First-principles data

compound & symmetry & system & theory & remark & result & experiment \\
\hline
cubic KTl3Br4 & #221 & - & DFT-PBEsol & - & volume 35.3 Å³/atom & - \\
trigonal CaMg2Sb2 & #164 & at 8 gigapascals & DFT (LDA) & - & calculated band gap 0.38 eV & - \\
tetragonal V8Te3Se & #107 & - & rVV10 & - & density of states within about 0.4 eV of the Fermi level 0.877 states/eV per atom; shear modulus (Hill average) 22.77 GPa; Young's modulus (Hill average) 61.02 GPa; highest zone-centre vibration of the computed cell 304.7 cm⁻¹; energy of mixing from V2Se and V2Te in the P4/nmm structure 2.761 meV/atom; Poisson's ratio (Hill average) 0.340 & - \\
rhombohedral PdSnTe2 & #166 & - & hybrid DFT (HSE06) & - & energy of formation -0.31 eV/atom & - \\
monoclinic HfSn3S6Se2 & #12 & - & DFT-PBEsol & doubtful: the gap is so narrow that the bands may be inverted & hole mass (harmonic mean over directions) 0.713 m_e & - \\
tetragonal Co2B & #140 & biaxially strained by +1.6% in the (001) plane & DFT (LDA) & - & net moment 0.56 μB/atom & unstrained Co2B (Al2Cu type, I4/mcm): saturation moment per atom 0.507 μB (bulk magnetic measurements) \\
TaC2 & P6/mmm & - & DFT (LDA) & - & density of states within about 0.2 eV of the Fermi level 0.457 states/eV per atom; mean Fermi velocity 7.725 10⁵ m/s & - \\
CsRb2Cl3 & P-3m1 & - & N12 & - & volume 38.3 Å³/atom & - \\
ScPt2Zn3 & P6/mmm & - & HISS & - & volume 16.2 Å³/atom & - \\
rhombohedral GaAl6As7 & #160 & - & DFT (r2SCAN) & - & mean electron mass 0.33 m_e & - \\
MnPtO4 & I41md & - & hybrid DFT (HSE06) & - & net moment 0.00 μB/atom & - \\
HfTa3CN3 & Pm-3m & - & DFT (r2SCAN) & without LO-TO splitting & top optical phonon 568 cm-1 & - \\
monoclinic BiSbSTe2 & #8 & - & HSEsol & - & calculated band gap 0.73 eV & - \\
trigonal K3H2Br & #164 & - & DFT (LDA) & doubtful & mean electron mass 0.45 m_e & - \\
cubic CrTaF6 & #225 & - & DFT (r2SCAN) & doubtful: the run may have ended in a false, metastable or unconverged electronic or spin state; without LO-TO splitting & top optical phonon 686 cm-1 & - \\
rhombohedral TaW4 & #166 & biaxially strained by +2% in the (11-20) plane & PET-OMAD-S (machine-learned potential) & - & energy relative to the unstrained cell 15.81 meV/atom; mean in-plane stress, positive in tension 7.692 GPa & - \\
tetragonal PdAl5 & #140 & - & PET-MAD-S 1.6 (machine-learned potential) & - & lowest optical phonon at the zone centre (negative if imaginary) 121.8 cm⁻¹ & - \\
InCoF6 & R-3 & - & MACE-MPA-0 (machine-learned potential) & - & shear modulus (Hill average) 26.65 GPa; Young's modulus (Hill average) 55.01 GPa; elastic constant C11 48.22 GPa; elastic constant C12 -13.90 GPa; elastic constant C13 13.85 GPa; elastic constant C33 75.83 GPa & - \\
WMoCSi & Pmm2 & - & LDA+SOC & - & density of states within about 0.2 eV of the Fermi level 0.486 states/eV per atom; mean Fermi velocity 3.651 10⁵ m/s & - \\
GaB2NAs2 & P3m1 & - & DFT-PBEsol & - & energy of formation -0.21 eV/atom & - \\
cubic Ta2WAl & #225 & - & DFT-PBEsol & - & calculated band gap 0.00 eV & - \\
tetragonal La5YAu4Ga2 & #107 & - & PET-OMat-S (machine-learned potential) & - & volume 26.4 Å³/atom & - \\
orthorhombic CaInBr3 & #63 & - & hybrid DFT (HSE06) & - & calculated smallest direct gap 4.125 eV & - \\
orthorhombic NaSe3 & #44 & - & MS0 & doubtful: it includes the strain energy of another functional's geometry & energy of formation -0.42 eV/atom & - \\